Calculated properties

methylated amorphous SiO2 (a model of SiOCH), with 2.8 Si-CH3 and 1.4 OH per nm², reaction O-H* + MoCl5 → O-MoCl4* + HCl at a full inhibitor layer of bis(dimethylamino)dimethylsilane (bound by SiMe2(NMe2)2 + H* → SiC4H12N* + C2H7N; 0.7 per nm²), 1.45 nm² cell; r2SCAN+rVV10 (remark: its electronic state is in doubt; one patch of a glass that a learned potential made; the slab may have a lower form); atoms-in-molecules (AIM) charge of the reacting O atom at the transition state: -1.39 e; atoms-in-molecules (AIM) charge of the reacting H atom at the transition state: 0.48 e; atoms-in-molecules (AIM) charge of the reacting Mo atom at the transition state: 2.13 e; atoms-in-molecules (AIM) charge of the reacting Cl atom at the transition state: -0.46 e
amorphous Si3N4 with 4.3 NH2 and 4.3 NH per nm², reaction [C2H3O2]* + Mo(cht)(CO)3 → [C2H3O2]Mo(cht)(CO)2* + CO (Mo(cht)(CO)3 = tricarbonyl(cycloheptatriene)molybdenum) at a full inhibitor layer of acetic acid (bound by AcOH + NH2* → C2H3O2* + NH3; 4.3 per nm²), less one molecule per cell,, 1.16 nm² cell; r2SCAN+rVV10 (remark: an unconfirmed saddle; one patch of a glass that a learned potential made; the slab has a lower form); atoms-in-molecules (AIM) charge of the reacting O atom at the transition state: -1.26 e; atoms-in-molecules (AIM) charge of the reacting Mo atom at the transition state: 1.40 e; atoms-in-molecules (AIM) charge of the reacting C atom at the transition state: 1.07 e
Cu2O(100) with 5.6 bridging OH per nm² (a model of copper's native oxide), reaction O-H* + HfCp(OMe)3 → O-Hf(OMe)3* + CpH (HfCp(OMe)3 = (cyclopentadienyl)trimethoxohafnium), 1.43 nm² cell; r2SCAN+rVV10; atoms-in-molecules (AIM) charge of the reacting O atom at the transition state: -1.23 e; atoms-in-molecules (AIM) charge of the reacting H atom at the transition state: 0.40 e; atoms-in-molecules (AIM) charge of the reacting Hf atom at the transition state: 2.60 e
OH-terminated a-WO3 (4.1 OH/nm²) as a model for tungsten native oxide, reaction Ru(tmm)(CO)3 → Ru(tmm)(CO)2* + CO (Ru(tmm)(CO)3 = tricarbonyl(trimethylenemethane)ruthenium) at a full inhibitor layer of trimethoxy(propyl)silane (bound by Si(nPr)(OMe)3 + H* → SiC5H13O2* + CH4O; 2.0 per nm²), A = 1.46 nm² per cell; r2SCAN+rVV10 (remark: an unconfirmed saddle; one patch of a glass that a learned potential made); atoms-in-molecules (AIM) charge of the reacting O atom at the transition state: -0.94 e; atoms-in-molecules (AIM) charge of the reacting Ru atom at the transition state: 0.87 e; atoms-in-molecules (AIM) charge of the reacting C atom at the transition state: 1.13 e
amorphous TiO2 with 4.1 OH per nm², reaction O-H* + SiMe2(NMe2)2 → O-SiMe2(NMe2)* + HNMe2 (SiMe2(NMe2)2 = bis(dimethylamino)dimethylsilane), 1.46 nm² cell; r2SCAN+rVV10 (remark: one patch of a glass that a learned potential made; the saddle may be that of another motion); atoms-in-molecules (AIM) charge of the reacting O atom at the transition state: -0.98 e; atoms-in-molecules (AIM) charge of the reacting H atom at the transition state: 0.45 e; atoms-in-molecules (AIM) charge of the reacting Si atom at the transition state: 3.04 e; atoms-in-molecules (AIM) charge of the reacting N atom at the transition state: -1.28 e
clean (110) surface of molybdenum, reaction [C5H7O2]* + Ru(tmm)(CO)3 → [C5H7O2]Ru(tmm)(CO)2* + CO (Ru(tmm)(CO)3 = tricarbonyl(trimethylenemethane)ruthenium) at a full inhibitor layer of acetylacetone (enol) (bound by Hacac → C5H7O2* + ½ H2; 3.3 per nm²), A = 1.54 nm² per cell; r2SCAN+rVV10 (remark: an unconfirmed saddle); atoms-in-molecules (AIM) charge of the reacting O atom at the transition state: -1.22 e; atoms-in-molecules (AIM) charge of the reacting Ru atom at the transition state: 0.89 e; atoms-in-molecules (AIM) charge of the reacting C atom at the transition state: 1.11 e
hydroxylated m-ZrO2(-111) with 4.5 × 10¹⁴ bridging OH/cm², reaction O-H* + Ru(tmm)(CO)3 → O-Ru(CO)3(tmm·H)* (Ru(tmm)(CO)3 = tricarbonyl(trimethylenemethane)ruthenium) at a full inhibitor layer of acetic acid (bound by AcOH + OH* → C2H3O2* + H2O; 4.5 per nm²), less one molecule per cell,, A = 1.33 nm² per cell; r2SCAN+rVV10; atoms-in-molecules (AIM) charge of the reacting O atom at the transition state: -1.24 e; atoms-in-molecules (AIM) charge of the reacting H atom at the transition state: 0.28 e; atoms-in-molecules (AIM) charge of the reacting Ru atom at the transition state: 0.98 e; atoms-in-molecules (AIM) charge of the reacting C atom at the transition state: -0.19 e
a-Al2O3 (7.2 OH/nm²), reaction MoF6 → MoF5* + F* at a full inhibitor layer of ethanol (bound by EtOH + OH* → C2H5O* + H2O; 5.4 per nm²), A = 1.11 nm² per cell; r2SCAN+rVV10 (remark: one patch of a glass that a learned potential made; the slab has a lower form); atoms-in-molecules (AIM) charge of the reacting O atom at the transition state: -1.45 e; atoms-in-molecules (AIM) charge of the reacting Al atom at the transition state: 2.61 e; atoms-in-molecules (AIM) charge of the reacting Mo atom at the transition state: 3.09 e; atoms-in-molecules (AIM) charge of the reacting F atom at the transition state: -0.81 e
a-HfO2 (6.7 OH/nm²), reaction [C2H3O2]* + Hf(MeCp)2Me(OMe) → Me* + [C2H3O2]Hf(MeCp)2(OMe)* (Hf(MeCp)2Me(OMe) = methoxo(methyl)bis(methylcyclopentadienyl)hafnium) at a full inhibitor layer of acetic acid (bound by AcOH + OH* → C2H3O2* + H2O; 6.7 per nm²), A = 1.19 nm² per cell; r2SCAN+rVV10 (remark: one patch of a glass that a learned potential made; other bonds change too); atoms-in-molecules (AIM) charge of the reacting O atom at the transition state: -1.30 e; atoms-in-molecules (AIM) charge of the reacting C atom at the transition state: -0.53 e
Ru(0001) with 1.0 O per nm² on its terrace, etch step *RuO2 + *O → RuO3(g) (the Ru is an adatom, and takes O from the terrace), 1.01 nm² cell; r2SCAN+rVV10; atomic charge of the reacting O atom at the transition state from Bader analysis: -0.87 e